First-principles data

r²SCAN+rVV10 gives MoO2Cl2 adsorbed on a full inhibitor layer of 3-hexyne (bound by hexyne → C6H9* + ½ H2; 3.4 per nm²) on clean cobalt (0001) surface (simulation cell cross-section 1.47 nm²) a closest O···Co contact, O of the molecule to Co of the surface of 1.97 angstrom, a closest Mo···Co contact, Mo of the molecule to Co of the surface of 2.40 angstrom, a height of the precursor's Mo relative to the undisturbed layer's topmost non-H atom of -2.2 angstrom and a total Bader charge of the adsorbed molecule of -1.31 e.